First-principles data

Bi on As's site in Al8SbAs7 (F-43m) (an ordered alloy, on the 4b site with 4 Al neighbours at a mean 2.48 Å) was studied in r2SCAN meta-GGA, where its Bader charge of the Bi atom in charge state 0 equals -1.78 e.
Within r2SCAN meta-GGA, trimolybdenum silicide (Pm-3n, #223) (Cr3Si-type structure, in shear on (011) along [100], other stresses relaxed) (remark: past the first instability in r2SCAN) is found to have a shear stress based on instantaneous area at a shear strain γ of 28% of 24.1 GPa, a shear stress based on instantaneous area at a shear strain γ of 29.7% of 24.2 GPa, a shear stress based on instantaneous area at a shear strain γ of 31.5% of 24.1 GPa and a shear stress based on instantaneous area at a shear strain γ of 35% of 23.0 GPa.
Within r2SCAN+rVV10, a single W adatom on the Mo_0.75Ir_0.25 top layer of Mo(110) (remark: the added element's arrangement is assumed) is found to have an energy change on swapping places with a surface atom of -0.948 eV.
Within r2SCAN meta-GGA, C on Si's site next to C on Si's site in 3C-SiC (F-43m) (3C polytype, charge +2, Cs symmetry, atom: the defect's C with the longer distance to its nearest C, with 3 C as neighbours) (remark: the structure may be metastable in r2SCAN) is found to have a largest wavenumber from the one-atom partial Hessian (rest of the lattice frozen) of 835 cm-1, a single-atom vibrational frequency along the axis of intermediate stiffness with all other atoms frozen of 827 cm-1 and a lowest principal Einstein frequency of the atom with the rest of the lattice held fixed of 667 cm-1.
Within LAK on r2SCAN geometries, InP (F-43m) with B replacing 1.56% of the In atoms (3.1×10²⁰ cm⁻³) (periodic array of neutral dopants, at the undoped r2SCAN+rVV10 lattice, no spin-orbit coupling) (remark: not checked against measurements) is found to have a VBM energy of the doped crystal relative to the pristine VBM, after alignment at the host cores of 0.003 eV, a spectral weight retained by the valence band edge of 97 %, a B share of the VB edge of 0.1 %, a ΔE<sub>C</sub> on doping (host-core aligned) of -0.119 eV, a conduction-band-edge spectral weight after doping of 86 % and a B-projected weight of the conduction-band edge of 2.3 %.
Within r2SCAN meta-GGA, a Ga atom (bonded to 5 O; 3.87 Å from the defect) at interstitial H (charge -1; as a hydroxyl; nearest metals Ga at 2.4 Å, Ga at 2.5 Å, Ga at 2.7 Å, Ga at 2.9 Å and Ga at 3.2 Å) in non-crystalline Ga<sub>2</sub>O<sub>3</sub> (remark: not checked against measurements; a learned potential made the glass; metals trap two of the electrons; includes a lasting rearrangement of the glass; without the cell's charged background, about 0.2 eV higher per unit of positive charge; with the core hole its sign may differ) is found to have an initial-state Ga 1s core-level binding energy shift relative to the Ga average in the defect-free film of -0.79 eV and a Ga 1s binding energy shift in the initial-state approximation, relative to the same atom without the defect of -0.85 eV.
Fe on Ga's site next to interstitial N in wurtzite GaN (P63mc) (charge 0, spin 2, about Cs symmetry, nucleus: Ga with 4 N at 1.93 to 1.96 Å, 3.18 Å from the atom with the most spin, mean of 2 alike) was studied in HSE06 hybrid DFT (remark: the isotropic part lacks core polarization), where its ⁶⁹Ga principal hyperfine coupling constant (smallest in magnitude) equals 4.57 MHz, its gallium-69 hyperfine parameter along the principal axis of second-strongest coupling equals 5.40 MHz and its gallium-69 hyperfine parameter along the principal axis of strongest coupling equals 7.77 MHz.
Within LAK on r2SCAN geometries, an O atom (bonded to 1 In and 3 Zn; 3.23 Å from the defect) at an O vacancy (charge +2; the missing O was bonded to 1 In and 3 Zn; nearest metals Zn at 1.9 Å, Zn at 2.3 Å, In at 2.3 Å, Zn at 2.6 Å and Zn at 2.9 Å) in amorphous ternary oxide containing indium and zinc in a mole ratio of 1 to 2 (remark: such values missed their lab check; a learned potential made the glass) is found to have an oxygen-17 quadrupolar coupling C_Q of 3.29 MHz.